| Compound | Space group | System | Method | Remark | Result | experimental value |
|---|---|---|---|---|---|---|
| MnRu3 | P4/mmm | - | PBEsol | doubtful | crystal density 11.73 g/cc; average nearest-neighbor distance 2.565 Å; length of lattice vector a 2.636 Å; c lattice constant 7.297 Å; ⟨dNN⟩ (Ru site, 8-fold coordination) 2.611 Å | - |
| fluorite-type PtAl₂ | - | - | PBEsol | - | crystal density 8.082 g/cc; average nearest-neighbor distance 2.552 Å; length of lattice vector a 5.893 Å; ⟨dNN⟩ (Al site, 4-fold coordination) 2.552 Å | density = 7.963 g/cm³ (X-ray), a = 5.922 Å (cubic) |
| NaCl-type HfC | - | - | PBEsol | - | crystal density 12.96 g/cc; length of lattice vector a 4.605 Å; ⟨dNN⟩ (Hf site, 6-fold coordination) 2.303 Å | density = 12.6 g/cm³ (theoretical density), a = 4.65 Å (fcc) |
| rhombohedral CoNi₃Si₄ | R3, no. 146 | - | PBE | - | crystal density 6.389 g/cc; average nearest-neighbor distance 2.352 Å; length of lattice vector a 6.362 Å; c lattice constant 7.727 Å; ⟨dNN⟩ (Co site, 13-fold coordination) 2.569 Å | - |
| spinel FeNi₂S₄ | - | -0.5% biaxial strain in the (110) plane | PBEsol | - | crystal density 5.095 g/cc; average nearest-neighbor distance 2.131 Å; minimum first-shell distance around S 2.080 Å; d_max from S to its first coordination shell 2.263 Å; (110) out-of-plane strain 0.521 % | unstrained FeNi2S4 (violarite, spinel type, Fd-3m): density = 4.725 g/cm³ (298 K, X-ray diffraction) |
| tetragonal Pb₂ZrSnO₆ | P4/mmm, no. 123 | - | PBE | - | crystal density 8.388 g/cc; average nearest-neighbor distance 2.231 Å; length of lattice vector a 4.161 Å; c lattice constant 8.236 Å; ⟨dNN⟩ (Sn site, 6-fold coordination) 2.065 Å | - |
| monoclinic PbSi₂N₄ | Cc, no. 9 | - | PBE | - | crystal density 6.255 g/cc; average nearest-neighbor distance 1.791 Å; length of lattice vector a 6.719 Å; unit-cell parameter b 10.16 Å; c lattice constant 5.906 Å; angle β between the conventional lattice vectors a and c 122.7 ° | - |
| cubic LaAlO3 | Pm-3m | at 2 GPa | PBEsol | - | crystal density 6.685 g/cc; average nearest-neighbor distance 2.035 Å; minimum distance from Al to any other atom 1.880 Å | LaAlO3 (pseudocubic perovskite, R-3c) at ambient pressure: density = 6.51 g/cm³ (single crystal, 298 K) |
| orthorhombic GeRuSe₄ | Cmmm, no. 65 | - | PBE | - | crystal density 6.002 g/cc; average nearest-neighbor distance 2.504 Å; length of lattice vector a 8.279 Å; unit-cell parameter b 8.287 Å; c lattice constant 3.949 Å; ⟨dNN⟩ (Ge site, 6-fold coordination) 2.587 Å | - |
| orthorhombic AsTaO₄ | Pmn2₁, no. 31 | - | PBEsol | - | crystal density 6.968 g/cc; average nearest-neighbor distance 1.909 Å; length of lattice vector a 3.113 Å; unit-cell parameter b 10.72 Å; c lattice constant 4.569 Å; ⟨dNN⟩ (As site, 5-fold coordination) 2.080 Å | - |
| orthorhombic Ta₂Cr₃CN₄ | Amm2, no. 38 | - | PBEsol | - | crystal density 10.71 g/cc; average nearest-neighbor distance 2.075 Å; length of lattice vector a 2.710 Å; unit-cell parameter b 2.793 Å; c lattice constant 24.00 Å; ⟨dNN⟩ (Cr site, 6-fold coordination) 2.069 Å | - |
| rhombohedral MoRe | R3̄m, no. 166 | - | PBE | - | crystal density 15.15 g/cc; average nearest-neighbor distance 2.794 Å; length of lattice vector a 2.794 Å; c lattice constant 13.72 Å; ⟨dNN⟩ (Re site, 12-fold coordination) 2.796 Å | - |
| NaBaSnBiO6 | F-43m | - | PBE | - | crystal density 6.539 g/cc; average nearest-neighbor distance 2.261 Å; length of lattice vector a 8.402 Å; ⟨dNN⟩ (Sn site, 6-fold coordination) 2.078 Å | - |
| hcp Fe | P6₃/mmc, no. 194 | - | PBEsol | - | crystal density 9.462 g/cc; average nearest-neighbor distance 2.377 Å; length of lattice vector a 2.428 Å; c lattice constant 3.840 Å; ⟨dNN⟩ (Fe site, 12-fold coordination) 2.402 Å | Fe (Im-3m): density = 7.874 g/cm³ (at STP) |
| trigonal K₄SbVO₆ | P3, no. 143 | - | PBE | - | crystal density 3.277 g/cc; average nearest-neighbor distance 2.122 Å; length of lattice vector a 6.170 Å; c lattice constant 6.534 Å; ⟨dNN⟩ (V site, 3-fold coordination) 1.706 Å | - |
| cubic GeSe | F4̄3m, no. 216 | - | PBEsol | - | crystal density 4.173 g/cc; average nearest-neighbor distance 2.696 Å; length of lattice vector a 6.226 Å; minimum distance from Ge to any other atom 2.696 Å | GeSe (orthorhombic, Pnma): density = 5.6 g/cm³ (298 K) |
| orthorhombic RuNiCu₂ | Pmm2, no. 25 | - | PBE | - | crystal density 9.694 g/cc; average nearest-neighbor distance 2.542 Å; length of lattice vector a 2.552 Å; unit-cell parameter b 3.674 Å; c lattice constant 5.240 Å; ⟨dNN⟩ (Ru site, 12-fold coordination) 2.592 Å | - |
| monoclinic Zn₅Se₂Te₃ | Cm, no. 8 | - | r2SCAN | - | crystal density 5.518 g/cc; average nearest-neighbor distance 2.532 Å; length of lattice vector a 13.91 Å; unit-cell parameter b 4.205 Å; c lattice constant 10.28 Å; angle β between the conventional lattice vectors a and c 119.7 ° | - |
| hexagonal Cd₂Bi | P6/mmm, no. 191 | - | PBE | - | crystal density 8.959 g/cc; average nearest-neighbor distance 3.083 Å; length of lattice vector a 5.034 Å; c lattice constant 3.664 Å; ⟨dNN⟩ (Cd site, 11-fold coordination) 3.333 Å | - |
| monoclinic Sc₂In₃B₃N₈ | Pm, no. 6 | - | PBEsol | - | crystal density 5.366 g/cc; average nearest-neighbor distance 1.787 Å; length of lattice vector a 5.745 Å; unit-cell parameter b 3.155 Å; c lattice constant 9.884 Å; angle β between the conventional lattice vectors a and c 90.59 ° | - |
| rhombohedral HgAlO₂ | R3̄m, no. 166 | - | PBEsol | - | crystal density 9.311 g/cc; average nearest-neighbor distance 2.142 Å; length of lattice vector a 2.883 Å; c lattice constant 19.30 Å; ⟨dNN⟩ (Hg site, 12-fold coordination) 2.842 Å | - |
| Sn | Fm-3m | - | r2SCAN | - | crystal density 7.195 g/cc; average nearest-neighbor distance 3.384 Å; length of lattice vector a 4.785 Å; minimum distance from Sn to any other atom 3.384 Å | Sn (phase not stated): density = 7.3 g/cm³ (293 K, higher of two allotrope values) |
| AgPF4 | Cmmm | - | PBEsol | - | crystal density 4.056 g/cc; average nearest-neighbor distance 2.003 Å; length of lattice vector a 7.394 Å; unit-cell parameter b 7.467 Å; c lattice constant 3.186 Å; ⟨dNN⟩ (P site, 6-fold coordination) 1.998 Å | - |
| tetragonal Fe₁₃Ni₃ | P4/mmm, no. 123 | - | PBEsol | - | crystal density 8.480 g/cc; average nearest-neighbor distance 2.427 Å; length of lattice vector a 5.592 Å; c lattice constant 5.649 Å; ⟨dNN⟩ (Ni site, 8-fold coordination) 2.432 Å | - |